With PBEsol, we obtain for Ba2AsPBr2 (space group Pc) (4/4 superlattice) an average distance from As to its 2 nearest neighbors of 2.742 Å and an average distance from P to its 2 nearest neighbors of 2.702 Å.